Calculated properties

Crystal, Symmetry, Method, Phonon frequency with the largest IR intensity [1/cm], Integrated intensity of the strongest infrared band [km/mol per formula unit], Total IR intensity per unit volume [km/mol per Å³], Ratio of strongest-line to total infrared intensity (I_max/I_tot) [%], Highest zone-centre vibrational wavenumber excluding the longitudinal-optical (LO) shift [1/cm]
BOF, Cmc21, r²SCAN+rVV10, 1226, 1397, 76.97, 62, 1397
BiLuO3, R3c, r²SCAN+rVV10, 226, 2076, 66.52, 42, 636